First-principles data

## α-cristobalite SiO2(101) with 4.9 × 10¹⁴ F atoms per cm², ligand transfer F* + SiHCl(CH3)2 → H* + SiFCl(CH3)2, which hands H to a top Si atom (originally bonded to 3 O and 1 F), 1.63 nm² surface cell
r2SCAN+rVV10 results
Bader charge on the reacting F atom in the transition state: -0.90 e
Bader charge on the reacting H atom in the transition state: -0.74 e

## gaseous BCl2(NC4H8), name: dichloro(pyrrolidino)borane
ωB97M-V//ωB97X-D3(BJ) results
remark: the ion is at best metastable
root-mean-square (RMS) radius of the orbital occupied by the extra electron in the geometry-optimized anion: 2.3 Å

## am-Ga2O3, Ga atom (neighbours O at 1.86, 1.90, 1.92, 1.97 and 1.99 Å; nearest metal Ga at 2.95 Å; 3.68 Å from the defect) at an O vacancy holding one H (charge 0; as H on metal; the missing O was bonded to 3 Ga; nearest metals Ga at 1.9 Å, Ga at 2.2 Å, Ga at 2.3 Å, Ga at 3.0 Å and Ga at 3.5 Å)
HSE06 on r2SCAN geometries results
remark: a learned potential made the glass; this form is never the stable one in HSE06
local s spin magnetization inside the PAW sphere: 0.002 electrons
p-orbital spin population in the atom's PAW sphere: 0.002 electrons
d spin density integrated over the atom's PAW sphere: 0.001 electrons

## a-InZnO (In:Zn = 2:1), In atom (bonded to 6 O at 2.15 to 2.23 Å), pristine, quenched model 5
r2SCAN with semicore states results
remark: such values missed their lab check, which had only other elements; a learned potential made the glass; the sign means little, as η is near 1
¹¹⁵In C_Q: -158 MHz

## monoclinic HfO2 in P21/c, Ca on Hf's site next to Sn on Hf's site, charge -1, spin 1/2, about C1 symmetry, nucleus: O with 1 O at 2.16 Å and 3 Hf at 2.16 to 2.18 Å, 2.16 Å from the atom with the most spin
r2SCAN on HSE06 geometries results
remark: this charge is never the stable one; in a test radical the isotropic part was over 25% off the all-electron value
¹⁷O Fermi contact term: -92.2 MHz
A_dip(¹⁷O) (A∥ = A_iso + 2A_dip): -77.4 MHz

## Ge4Se3S in P-1, Bi incorporated on the Se sublattice, ordered alloy, Wyckoff position 2i, coordinated by 3 Ge at an average distance of 2.57 Å
r2SCAN+rVV10 with HSE06 band edges results
remark: a further charge may be stable; this method missed its lab check
highest stable charge state: 0.00 e
lowest stable net charge: -1 e

## diamond cubic Si in Fd-3m, Te on Si's site next to Te on Si's site, charge +1, spin 1/2, about C3v symmetry, nucleus: Si with 4 Si at 2.35 to 2.36 Å, 5.73 Å from the atom with the most spin, mean of 6 alike
DD-PBE0 on HSE06 geometries results
remark: probably depends on the cell's size
site spin magnetisation (Voronoi-cell integration): 0.006 electrons

## a Si vacancy near the interface of SiO2 on Si0.5Ge0.5(001) strained to Si, 4.9 Å into the Si0.5Ge0.5 from interface 1, at a site bonded to 2 Ge + 2 Si
HSE results
remark: one site in one model; a nearby site is lower; a lower state of another sort isn't counted; this method missed its lab check
defect transition level (-1/-2) above E_V of Si0.5Ge0.5: 0.46 eV
(-1/-2) charge transition level below the CBM of Si0.5Ge0.5: 0.27 eV
ε(-1/-2) − E_VBM, a-SiO2: 4.44 eV
thermodynamic transition level (-1/-2), energy below the conduction band minimum of amorphous SiO2: 3.03 eV